Simulation summary

[GGA-PBEsol] Ti at the Σ9 (221)[1-10] symmetric tilt boundary in face-centred cubic Rh, 1.15 solute atoms per nm² (remark: the same calculation in r2SCAN missed its lab check): segregation energy at the most favorable segregation site, referenced to the lowest-energy bulk Rh site (negative means segregation is favorable) = -0.18 eV